Simulation summary

With PET-OMat-S (machine-learned potential), we obtain for the neutral Na self-interstitial in sulphohalite (Na₆S₂O₈FCl) (36-atom simulation cell, with respect to the elemental phases) a formation energy E_f of 0.5 eV. Calculations on neutral antisite Ge on the Si sublattice (site 2 of 2) in ordered Pt₂Ge₀.₂₅Si₀.₇₅ (C2/m) (24-atom simulation cell, with respect to the elemental phases) with DFT (PBEsol) yield a formation energy E_f of 1.1 eV. Calculations on a neutral O vacancy (next to 2 Al and 1 Ga) in AlGa₂InO₆ (Cm) (30-atom simulation cell, with respect to the elemental phases) with DFT (LDA) yield a formation energy E_f of 5.2 eV. Calculations on a neutral As vacancy (next to 1 Ga and 3 In) in In2GaAs2Sb (P3m1) (24-atom cell, from the pure elements) with DFT (PBEsol) yield a formation energy E_f of 2.2 eV. Calculations on neutral antisite Sn on the Ge sublattice (site 3 of 3) in ordered Sn₁.₅Ge₁.₅N₄ (Pm) (28-atom simulation cell, with respect to the elemental phases) with SCAN (remark: doubtful: it includes the strain energy of another functional's geometry) yield a formation energy E_f of 0.8 eV. With PET-OMat-S (machine-learned potential), we obtain for a neutral Sc-on-Nb antisite in wolframite-type ScNbO4 (P2/c) (24-atom cell, from the pure elements) a formation energy E_f of 2.8 eV. With DFT (r2SCAN), we obtain for a neutral H interstitial in 4H-Ge (P63/mmc) (32-atom cell, from the pure elements) (remark: doubtful: it includes the strain energy of another functional's geometry) a formation energy E_f of 1.3 eV. Calculations on the neutral Sn self-interstitial in SnSrP (P4/nmm) (24-atom simulation cell, with respect to the elemental phases) with DFT (PBE) (remark: doubtful: it includes the strain energy of another functional's geometry) yield a formation energy E_f of 2.3 eV. With DFT (PBEsol), we obtain for neutral interstitial Li in AlIn₄AsP₄ (Cm) (30-atom simulation cell, with respect to the elemental phases) a formation energy E_f of 0.0 eV. With DFT (PBEsol), we obtain for the neutral O self-interstitial in Eu₃Sb₅O₁₂ (I4̄3m) (40-atom simulation cell, with respect to the elemental phases) a formation energy E_f of -0.7 eV. With DFT (PBEsol), we obtain for neutral antisite C on the Se sublattice in PbMgCSe (R3m) (28-atom simulation cell, with respect to the elemental phases) a formation energy E_f of 3.6 eV. With revTPSS, we obtain for a neutral As vacancy in ordered InP₀.₅As₀.₅ (R3m) (+3% biaxial strain in the (0001) plane (cubic {111}), 28-atom supercell, referenced to the pure elements) (remark: doubtful: it includes the strain energy of another functional's geometry) a formation energy E_f of 2.8 eV.